Simulation summary

formula; symmetry; case; theory; remark; result
Y3PdAg2; P-3m1; -; DFT-r2SCAN; -; "lattice constant a 5.061 Å; lattice constant c 6.214 Å; density 7.092 g/cm³; mean distance to the nearest neighbour 3.077 Å; shortest distance between two atoms 3.076 Å"
BiSn3Mg4Sr2; P-4m2, no. 115; -; DFT-HSE06; -; density of states within about 0.4 eV of the Fermi level 0.125 states/eV per atom
PbY2Te4 (001); C2/m, no. 12; 13.6 Å slab; BEEF-vdW; doubtful: it includes the strain energy of another functional's geometry; surface energy 0.7 J/m²
ordered ZnSe0.25Te0.5S0.25; Cm, no. 8; -; DFT (LDA); doubtful: it includes the strain energy of another functional's geometry; energy of mixing from Zn4SeTe3 and Zn4SeS3 in the Cm structure 32.52 meV/atom
MoW2S4Te2; -; V_S (q = 0) (site 4 of 4) in a sheet, supercell size: 27 atoms; DFT-HSE06; -; "calculated widest gap near the Fermi level 1.086 eV; calculated gap between filled and empty levels 1.086 eV"
Sc8C3O; R-3m, no. 166; Ta_Sc (next to 3 C), 1/16 substitution; DFT-r2SCAN; -; "lattice constant a 6.553 Å; lattice constant c 16.11 Å; mean distance from the doped site to its 3 nearest neighbours 2.117 Å; change in volume per atom -1.986 %"
ordered K0.5Li0.5CuBr2 (001); I222, no. 23; 8.3 Å slab; DFT-HSE06; -; "mean distance to the nearest neighbour 2.461 Å; distance between the film's outermost nuclei 7.260 Å; shortest distance between two atoms 2.270 Å"
In3Co2Zr3; P31m, no. 157; Zr_Co (q = 0), 24-atom supercell, referenced to the pure elements; DFT-PBEsol; -; formation energy 2.4 eV
AuBa2O4 (001); I4/mmm, no. 139; 12.9 Å slab; DFT-HSE06; -; calculated band gap 0.0 eV
RuIr2Cu2Al4; C2; -; OFR2; -; density of states within about 0.4 eV of the Fermi level 0.648 states/eV per atom
Ru4NbHf5; P4/mmm, no. 123; -; DFT-PBEsol; -; bulk modulus 193 GPa
Ti6NO2; P-31m, no. 162; B_i (q = 0), supercell size: 27 atoms; AM05; -; density of states within about 0.4 eV of the Fermi level 0.565 states/eV per atom
PtTe; R-3m, no. 166; Mg_Pt, 12.5% Mg substitution; TASK; -; density of states within about 0.4 eV of the Fermi level 0.451 states/eV per atom
AlFe2W; P4/mmm, no. 123; -; EAM (force field); -; volume 14 Å³ per atom
InCrS3; Cmc21; sheet, 2 layers; DFT (LDA); -; electron affinity 5.3 eV
ordered Sc0.875Ga0.125N; C2/m, no. 12; O_N (site 2 of 4), 1/24 substitution; HLE17; -; "calculated widest gap near the Fermi level 0.760 eV; calculated gap between filled and empty levels 0.000 eV"